DFT results

formula; symmetry; method; remark; electron effective mass m* [m_e]
Y2Sr3O6; I4/mmm, no. 139; DFT-r2SCAN; -; 0.41
AuCa2P; Fm-3m, no. 225; M11-L; -; 0.27
WPtSrO6; P312, no. 149; MN15-L; -; 2.25
ZnCdMg2Te4; Amm2, no. 38; DFT-PBEsol; -; 0.13
NbBiPb2O6; C2/m, no. 12; r2SCAN+rVV10; -; 0.46
ZnBeTe2; Pmn21, no. 31; DFT-r2SCAN; -; 0.39
BaMo2O4; Imma; DFT-r2SCAN; doubtful; 1.12
Zr2SnPtS8; P3m1; rVV10; -; 0.59